DFT results

compound & case & theory & remark & result \\
\hline
NH$_2$/NH-terminated β-Si$_3$N$_4$(0001) (6.0 and 6.0 nm⁻², respectively) & etch step (*N)2SiF2 + HCl(g) → (*N)SiClF2 + *NH (HCl breaking the Si-N back bond; once the site has reacted with 1 HF; the site also has a dative bond to *NH2), 1.50 nm² supercell & rev-vdW-DF2//r2SCAN+rVV10 & not checked against measurements & reaction energy relative to the separated reactants 0.20 eV \\
the reaction CH3O* → CH3* + O* on Al/Cu-terminated θ-CuAl2(101) & - & rev-vdW-DF2 & not checked against measurements & energy of reaction with all species adsorbed separately -1.20 eV \\
RuAl(110) surface carrying 1.0 Cl atoms per nm² on its terrace & etch step *RuCl3 + *Cl → RuCl4(g) (the Ru is an adatom, and takes Cl from the terrace), 1.00 nm² supercell & rev-vdW-DF2//r2SCAN+rVV10 & not checked against measurements; a structure isn't fully relaxed; its electronic state is in doubt; r2SCAN+rVV10's magnetism here may be an artefact; the open-shell product is less sure & reaction energy to the separated products 5.76 eV; E$_{des}$ of the product from its lowest-energy adsorbed state found 6.17 eV \\
AlN(10-10), with one NH2 on each top Al and one H on each top N & etch step *NH + HF(g) → F (held as an anion, near the surface but with no covalent bond to it) + *NH-H (HF splitting its H-F bond), 0.93 nm² cell & HSE06-D3(BJ)//r2SCAN+rVV10 & not checked against measurements; other bonds change too & product energy relative to the separated reactants -1.04 eV \\
step c-[CH$_2$CH$_2$CH$_2$CHCH$_2$CH$_2$CHCH](ad) → cod(ad) + H(ad) on the (100) facet of Ir & cod: 1,5-cyclooctadiene & RPBE//rev-vdW-DF2 & not checked against measurements & energy of reaction with all species adsorbed separately -0.45 eV \\
the reaction Si3H8* → SiH3SiHSiH3* + H* on Ni/Si-terminated NiSi(111) precovered with 1.9 acac per nm² & 1.54 nm² cell, acac: acetylacetonate & RPBE//rev-vdW-DF2 & not checked against measurements; an adsorbed state may be short-lived & energy of reaction with all species adsorbed separately -0.80 eV \\
dissociation of adsorbed MoOI$_3$ into adsorbed MoOI$_2$ and I on Mo/Si-terminated tetragonal MoSi$_2$(110) & - & r2SCAN+rVV10//rev-vdW-DF2 & this method puts whole depositions too far uphill & energy of reaction with all species adsorbed separately 0.08 eV \\
a-BN with sp² hybridization & reaction B-N + H2S → B-SH + H-N of one molecule with one B-N bond, one bond chosen as representative, 1.46 Å long, coordination 3 N at the attacked B and 3 B at the leaving N, angles to the bond at that N 121° and 129° & r2SCAN on r2SCAN+rVV10 geometries & the same calculation in r2SCAN+rVV10 missed its lab check on reaction energies; the glass is a bond-switching model & ΔE$_r$ with respect to the isolated gas molecule and the empty glass host (exothermic if < 0) 0.73 eV \\
CH$_3$CH$_2$OH* → CH$_2$CH$_2$OH* + H* on Rh(111) precovered with 3.0 PF$_3$/nm² & supercell area of 1.01 nm² & RPBE//rev-vdW-DF2 & not checked against measurements & energy of reaction with all species adsorbed separately 0.31 eV \\
reaction CH$_3$N(CH$_2$)CH$_2$* → CH$_2$NCH$_2$* + CH$_3$* on Al/Cu-terminated η2-CuAl(001) (axes b < c < a) & - & r2SCAN+rVV10//rev-vdW-DF2 & not checked against measurements & energy of reaction with all species adsorbed separately -0.19 eV \\
amorphous InGaZnO4 & reaction Zn-O + HBr → Zn-Br + H-O of one molecule with one Zn-O bond, at one 1.92 Å bond picked for a low transition state, with the attacked Zn bonded to 4 O, and the leaving O to 2 Ga and 1 Zn at angles of 122° and 123° to the bond & r2SCAN+rVV10 & this method missed its lab check on reaction energies; a learned potential made the glass; other bonds change too; the search is unsure in glasses with a metal; the molecule falls apart with no barrier; the attacked bond doesn't fully break; includes a lasting rearrangement of the glass & ΔE$_r$ with respect to the isolated gas molecule and the empty glass host (exothermic if < 0) -0.39 eV \\
non-crystalline AlOF & ligand transfer F* + AlH(CH3)2 → H* + AlF(CH3)2, which hands H to a top Al atom (originally bonded to 4 F and 2 O), 1.39 nm² supercell & rev-vdW-DF2//r2SCAN+rVV10 & not checked against measurements; one site of one small amorphous model; the ligand ends on another atom; the starting site has a lower form & ΔE from the most strongly bound state found to the isolated products 1.92 eV \\
the reaction SiH2I2* → SiHI2* + H* on Si-terminated NiSi2(111) precovered with 6.1 I per nm² & 1.15 nm² cell & optB88-vdW//rev-vdW-DF2 & not checked against measurements & energy of reaction with all species adsorbed separately 0.20 eV \\
non-crystalline Hf$_2$Si$_2$O$_5$N$_2$ & reaction Hf-O + HBr → Hf-Br + H-O of one molecule with one Hf-O bond, at one 2.02 Å bond picked for a low transition state, with the attacked Hf bonded to 3 O and 2 N, and the leaving O to 1 Si and 1 Hf at an angle of 104° to the bond & r2SCAN+rVV10 & this method missed its lab check on reaction energies; a learned potential made the glass; the search is unsure in glasses with a metal; the attacked bond doesn't fully break & ΔE$_r$ with respect to the isolated gas molecule and the empty glass host (exothermic if < 0) 0.10 eV \\
elementary step Si$_2$H$_6$(ads) → SiH$_3$SiH$_2$(ads) + H(ads) on CsCl-structured RuSi(110) terminated by both Ru and Si, at PF$_3$ precoverage of 3.1 nm⁻² & supercell area of 0.97 nm² & optB88-vdW//rev-vdW-DF2 & not checked against measurements; an adsorbate has partly split; it may split as it lands & energy of reaction with all species adsorbed separately -0.14 eV \\
reaction Ti(CH3)2Cp2* → Ti(CH3)Cp2* + CH3* on Si/Ti-terminated C54-TiSi2(131) (axes a < b < c) & - & r2SCAN+rVV10//rev-vdW-DF2 & this method puts whole depositions too far uphill; an adsorbate's ring lies on the surface, and has nearly left its metal & energy of reaction with all species adsorbed separately -1.17 eV \\